Calculated properties

formula	symmetry	case	method	remark	result
Lu2SbTe	Fd-3m	-	DFT-PBEsol	-	density of electronic states g(E) within roughly 0.4 eV on either side of the Fermi level 0.368 states/eV per atom
Au4NbCa3	P4/mmm	-	HISS	without LO-TO splitting	highest-frequency Γ mode without LO–TO splitting 208 cm⁻¹
TiSnO4	I-4m2	-	DFT-PBEsol	-	mean atomic volume 12.6 A^3/atom
Lu2C2N4O	C2/c	biaxially strained by -1.5% in the (001) plane, cell otherwise fixed	DFT-r2SCAN	-	computed band gap Eg 3.98 eV
CaMnF6	R-3	-	rSCAN	-	maximum spin magnetic moment on a single atom 2.506 Bohr magnetons
Mn2GdSi2	I4/mmm	under biaxial strain of +1.6% in the (001) plane	PBEsol+DMFT	-	max. long-lived d moment (PM state) 1.876 Bohr magnetons; max. instantaneous d moment 2.580 Bohr magnetons
Mg2Ni10As3P	C2	-	DFT-HSE06	-	computed band gap Eg 0.00 eV
ScHI2	R3m	-	mBJ	-	conduction-band effective mass 1.37 m₀
SiSe2	I-42d	-	r2SCAN+D3(BJ)	-	elastic stiffness coefficient c33 47.08 GPa; elastic stiffness coefficient c44 34.18 GPa; Poisson's ratio νH in the Hill approximation 0.230; speed of sound (longitudinal, polycrystalline) 3.606 km s⁻¹; transverse elastic wave velocity in the polycrystal 2.136 km s⁻¹; elastic-constant Debye temperature TD 239.6 K
Cd3BeS2Te2	Pmm2	-	DFT-PBEsol	-	mean atomic volume 26.1 A^3/atom
Nb2Si	I4/mcm	-	DFT-PBEsol	-	density of electronic states g(E) within roughly 0.2 eV on either side of the Fermi level 0.691 states/eV per atom
BiZnSrH	P3m1	-	DFT-r2SCAN	-	elastic stiffness coefficient c33 60.73 GPa; elastic stiffness coefficient c44 29.66 GPa; Poisson's ratio νH in the Hill approximation 0.221; speed of sound (longitudinal, polycrystalline) 3.524 km s⁻¹; transverse elastic wave velocity in the polycrystal 2.109 km s⁻¹; elastic-constant Debye temperature TD 246.2 K
ordered Sr0.5Ca0.5SnO3	P4/mmm	-	SCAN	-	median photon energy hν for optical transitions 9.262 eV
AsSbSeTe2	C2	at a pressure of 3 GPa	DFT-PBEsol	-	mean atomic volume 25.7 A^3/atom
Al5Ni2Co2Ru	R3m	-	HSEsol	-	net magnetic moment μ 0.23 μB/atom
Ag4SeF2	I4/mmm	-	HSE06+D3	-	computed direct band gap 3.221 eV